Computed values

Within PBEsol, the neutral In vacancy (V_{In}) in Ag2InY5 in I4/mcm, tetragonal (32-atom supercell, referenced to the pure elements) is found to have a formation energy of 2.41 eV.

Within HSEsol, a sheet of ordered W0.25Mo0.75SeTe in Cm, monoclinic (1-layer) (remark: doubtful) is found to have an electron affinity of 4.00 eV.

The (010) surface of PtNi2Cu3 in Cm (6.5 Å film) was studied in HSE06, where its computed band gap equals 0.00 eV.

P on the O site (P_{O}) in FHMgO in Pnma, orthorhombic (1/8 substitution) was studied in HSE06, where its computed widest gap near the Fermi level equals 1.789 eV, its computed gap between filled and empty levels equals 1.789 eV and its net spin moment of the cell equals 1 μB.

A (100) slab of N5Nb2Zr3 in C2/m, monoclinic (18.4-Å-thick slab) was studied in r²SCAN+D3(BJ)-ATM+SOC (remark: doubtful: it includes the strain energy of another functional's geometry), where its surface energy equals 2.76 J/m².

Fe on the Mn site (Fe_{Mn}) in manganous oxide in R-3m, rhombohedral (-3.6% biaxial strain in the (0001) plane, 1/14 doping) was studied in r²SCAN, where its net spin moment of the cell equals 1 μB and its largest spin moment on one atom equals 4.417 μB.

Within HSE06, a (10-11) slab of CaY3 in P6_3/mmc, hexagonal (8.5-Å-thick slab) is found to have a work function of 2.98 eV.

Within HSE06, AgAu2Zn in P4/mmm, tetragonal (remark: doubtful: it includes the strain energy of another functional's geometry) is found to have a formation energy of -0.17 eV per atom.

Within HSE06, a (11-20) slab of CdGeO6Te in P312, trigonal (7.6-Å-thick slab) is found to have a surface energy of 1.37 J/m².

A neutral Se antisite on the S site (Se_{S}) (site 3 of 5) in ordered GaSe0.375S0.625 in P3m1, trigonal (48-atom supercell, referenced to the pure elements) was studied in r²SCAN+D3(BJ), where its formation energy equals 0.29 eV.

F on the Cl site (F_{Cl}) in teepleite (BClH4Na2O4) (1/4 substitution) was studied in RS-DDH, where its computed widest gap near the Fermi level equals 9.045 eV and its computed gap between filled and empty levels equals 9.045 eV.

Ga on the Al site (Ga_{Al}) (site 1 of 5) in Al5InP4Sb2 in P3m1, trigonal (1/15 substitution) was studied in PBEsol, where its density of states within about 0.4 eV of the Fermi level equals 0.129 states/eV per atom.

Within MS1, the (110) surface of CsO in Cmce (15.9 Å film) is found to have an ionization energy of 1.79 eV.

Within HSEsol, a (001) slab of InO4Ru in P2/c, monoclinic (5.2-Å-thick slab) (remark: not the ground state) is found to have an electron affinity of 5.10 eV.

A (010) slab of Fe4GaZn in C2/m, monoclinic (6.0-Å-thick slab) was studied in r²SCAN, where its density of states within about 0.2 eV of the Fermi level equals 0.557 states/eV per atom, its spin polarisation near the Fermi level equals -37.00 % and its largest spin moment on one atom equals 2.932 μB.

Within OFR2, a neutral Zn antisite on the Al site (Zn_{Al}) (13-fold site) in Al6RhZn2 in P31m, trigonal (cell size N_atoms = 27) is found to have a density of states within about 0.4 eV of the Fermi level of 0.354 states/eV per atom.